an O vacancy with added H near the interface of amorphous HfO2 on amorphous In2O3, 2.0 Å into the amorphous HfO2 from interface 1 by HSE06 (remark: one site in one model) => net spin magnetic moment in charge state +1 0.00 Bohr magnetons, shortest bond length of the H atom, to In, charge state +1 1.872 angstrom, intrinsic atomic orbital (IAO) partial charge of H in charge state +1 -0.24 e
α-quartz SiO2 (P3_221), F_O-S_O complex, charge -1, atom: Si with 2 O at 1.66 to 1.67 Å, 1 F at 1.68 Å, 1 S at 2.30 Å and 1 Si at 2.39 Å, 1.1 Å from the defect by PBEsol ΔSCF on r2SCAN geometries (remark: such values missed their lab check; the frozen core may make Si's shifts 10 to 20% too large) => change in silicon 2p binding energy from its perfect-crystal value -1.91 eV